Q: What does ωB97M-V//ωB97X-D3(BJ) give for the gas-phase dissociative electron attachment e⁻ + SnMe3(dmp) → SnMe3 + dmp⁻ (dmp: 3-dimethylaminopropyl) (remark: not checked against measurements)?
A: The thermodynamic energy threshold E_thr at 0 K is 2.91 eV.